Calculated properties

CoSi2 (Fm-3m), Ar trapped at a vacancy of Si, Ar next to 4 Co and 6 Si by r2SCAN+rVV10 on rescaled r2SCAN geometries (remark: not checked against measurements) -> binding energy Eb between the vacancy and the Ar interstitial (zero-point vibrations omitted, positive if binding is favourable) 2.20 eV, zero-point-corrected vacancy binding energy E_bind of interstitial Ar (ZPE from r2SCAN, positive when binding is favorable) 2.20 eV
cubic AlIr (Pm-3m), Ar at a vacancy trap on the Ir sublattice, Ar next to 8 Al and 6 Ir by PBEsol on rescaled r2SCAN geometries (remark: not checked against measurements; the real crystal is probably full of vacancies, unlike this ideal one; the small cell strains the interstitial, raising its energy) -> binding energy Eb between the vacancy and the Ar interstitial (zero-point vibrations omitted, positive if binding is favourable) 6.83 eV, zero-point-corrected vacancy binding energy E_bind of interstitial Ar (ZPE from r2SCAN, positive when binding is favorable) 6.85 eV